DFT results

monoclinic Ba3PdP [#14] was studied in r2SCAN+rVV10, where its avg. Bader charge (Ba) equals 1.12 e, its avg. Bader charge (Pd) equals -1.46 e and its avg. Bader charge (P) equals -1.90 e.
Ti3IrPtIn3 [P-6] was studied in DFT (r2SCAN), where its avg. Bader charge (Ti) equals 1.39 e, its avg. Bader charge (Ir) equals -1.83 e, its avg. Bader charge (Pt) equals -1.66 e and its avg. Bader charge (In) equals -0.23 e.
Within r2SCAN+rVV10, KAgZnBr4 [P21/m] is found to have an avg. Bader charge (K) of 0.86 e, an avg. Bader charge (Ag) of 0.53 e, an avg. Bader charge (Zn) of 1.01 e and an avg. Bader charge (Br) of -0.60 e.
Within DFT (r2SCAN), La2Ag12Al5 [R-3m] is found to have an avg. Bader charge (La) of 1.58 e, an avg. Bader charge (Ag) of -0.58 e and an avg. Bader charge (Al) of 0.75 e.